At the DFT (r2SCAN) level, a neutral O-site vacancy in AgO (P42/mmc) (supercell of 32 atoms) shows a density of states within about 0.4 eV of the Fermi level of 0.398 states/eV per atom.

At the RPBE level, a neutral Se-site vacancy (next to 3 W) in TaW2SnSe3S5 (P3m1) (supercell of 48 atoms) shows a density of states within about 0.4 eV of the Fermi level of 0.328 states/eV per atom.

According to r²SCAN+D3(BJ), neutral antisite Nb on the S sublattice (next to 2 Mo and 1 W) in NbW2MoS8 (Pmm2) (supercell of 24 atoms) (remark: doubtful) has a density of states within about 0.4 eV of the Fermi level of 0.218 states/eV per atom.

According to DFT (PBEsol), Pt3PdGeSi3 (Pm) ((100) biaxial strain ε_∥ = +1.5%, ordered-cell indexing) has a density of states within about 0.4 eV of the Fermi level of 0.274 states/eV per atom.

At the DFT (PBE) level, In2AlAsSb2 (P3m1) (remark: doubtful) shows a density of states within about 0.4 eV of the Fermi level of 0.070 states/eV per atom.

At the revTPSS level, a neutral Hf-site vacancy in Hf2CN (R-3m) (supercell of 28 atoms) shows a density of states within about 0.4 eV of the Fermi level of 0.153 states/eV per atom.

At the TPSS level, N at the C position in 211 MAX phase Zr2AlC (on 1 of 8 sublattice sites) shows a density of states within about 0.4 eV of the Fermi level of 0.368 states/eV per atom.

At the PBE+D3(BJ) level, Cr at the Mo position in MoVS2Se2 (P3m1) (on 1 of 4 sublattice sites) shows a density of states within about 0.4 eV of the Fermi level of 0.298 states/eV per atom, a spin polarisation near the Fermi level of -21.60 %, a net spin moment of the cell of 3.151 μB and a largest spin moment on one atom of 0.738 μB.

At the DFT (PBEsol) level, Ni at the Co position in Fe3Co (R-3m) (Ni doping level: 12.5%) shows a density of states within about 0.4 eV of the Fermi level of 0.855 states/eV per atom, a spin polarisation near the Fermi level of -12.32 %, a net spin moment of the cell of 71.04 μB and a largest spin moment on one atom of 2.416 μB.

According to DFT (PBE), Cd substituting for Al (site 7 of 7) in Al13Os4 (P-1) (1 in 26) has a density of states within about 0.4 eV of the Fermi level of 0.295 states/eV per atom.

At the DFT-LDA level, neutral antisite Al on the Li sublattice (next to 4 Al and 4 Li) in Li2AgAl (F-43m) (supercell of 32 atoms) shows a density of states within about 0.4 eV of the Fermi level of 0.307 states/eV per atom.

At the DFT (PBEsol) level, alpha-Al shows a density of states within about 0.4 eV of the Fermi level of 0.405 states/eV per atom.

At the optB88-vdW level, Hf3C2N (I4/mmm) shows a density of states within about 0.4 eV of the Fermi level of 0.195 states/eV per atom.

According to DFT-LDA, I at the S position (next to 3 Zr) in ZrMoS4 (P-6m2) ((0001)-oriented, in-plane biaxial strain of -1.6%, 1 of 16 sites doped) has a density of states within about 0.4 eV of the Fermi level of 0.248 states/eV per atom.

At the DFT (PBE) level, Sb at the Te position (site 1 of 4) in WMoTe4 (P21/m) (Sb doping level: 12.5%) shows a density of states within about 0.4 eV of the Fermi level of 0.337 states/eV per atom.

According to RPBE, a neutral B interstitial in FeB-type HfSi (Pnma) (32-atom cell) has a density of states within about 0.4 eV of the Fermi level of 0.322 states/eV per atom.

At the WC level, FeCoPdNi (Pmmm) shows a density of states within about 0.4 eV of the Fermi level of 0.793 states/eV per atom, a spin polarisation near the Fermi level of -54.09 % and a largest spin moment on one atom of 2.871 μB.

According to PBE+D3(BJ), TaZrTe2S2 (P2/m) has a density of states within about 0.4 eV of the Fermi level of 0.471 states/eV per atom and an energy of mixing from TaZrS4 and TaZrTe4 in the P2/m structure of 19.31 meV/atom.

According to DFT (PBE), D03 Mn3Si (remark: doubtful) has a density of states within about 0.4 eV of the Fermi level of 0.809 states/eV per atom, a spin polarisation near the Fermi level of 74.17 % and a largest spin moment on one atom of 2.249 μB. As measured, Mn3Si (Fm-3m) has an ordered moment of 1.7 μB (DO3, for Mn, B site, neutron diffraction).

At the r²SCAN+D3(BJ) level, a neutral Ge-site vacancy in WMoGe2Si2 (Cmmm) (supercell of 36 atoms) shows a density of states within about 0.4 eV of the Fermi level of 0.294 states/eV per atom.

At the vdW-DF-cx level, a neutral Si interstitial in GeSiCSn (Pm) (supercell of 24 atoms) shows a density of states within about 0.4 eV of the Fermi level of 0.220 states/eV per atom.

According to RPBE, a neutral Pt vacancy in LiMgPtSn (F-43m) (32-atom cell) has a density of states within about 0.4 eV of the Fermi level of 0.264 states/eV per atom.

According to DFT (PBEsol), a neutral Sn-site vacancy in MgSnSb2 (R3m) (supercell of 28 atoms) has a density of states within about 0.4 eV of the Fermi level of 0.258 states/eV per atom.

According to DFT-LDA, filled skutterudite LaRu4P12 has a density of states within about 0.4 eV of the Fermi level of 0.233 states/eV per atom.

At the DFT-LDA level, Sb substituting for Sn in SnSi3Ge4 (P3m1) (1 in 4) shows a density of states within about 0.4 eV of the Fermi level of 0.123 states/eV per atom.

At the DFT (PBEsol) level, Zn at the Ti position (site 2 of 2) in Ti4C3 (R-3m) (on 1 of 16 sublattice sites) shows a density of states within about 0.4 eV of the Fermi level of 0.538 states/eV per atom.

According to DFT (PBEsol), In at the Si position in LaAu2Si2 (I4/mmm) ((001)-oriented, in-plane biaxial strain of -1%, 1 of 10 sites doped) has a density of states within about 0.4 eV of the Fermi level of 0.275 states/eV per atom.

According to DFT (PBEsol), CrMo5Si2 (P-4m2) has a density of states within about 0.4 eV of the Fermi level of 0.563 states/eV per atom.

According to DFT (r2SCAN), As at the Ge position in SnGe (I-4m2) (6.25% As doping, +1.5% biaxial strain in the (001) plane) has a density of states within about 0.4 eV of the Fermi level of 0.125 states/eV per atom.

At the optB88-vdW level, Si5C2Ge3 (Cm) shows a density of states within about 0.4 eV of the Fermi level of 0.084 states/eV per atom.

According to DFT (PBE), HfTi2N3 (P-3m1) has a density of states within about 0.4 eV of the Fermi level of 0.362 states/eV per atom.

At the PW91 level, a neutral Ti-site vacancy in TiZrN2 (R-3m) (supercell of 28 atoms) shows a density of states within about 0.4 eV of the Fermi level of 0.294 states/eV per atom.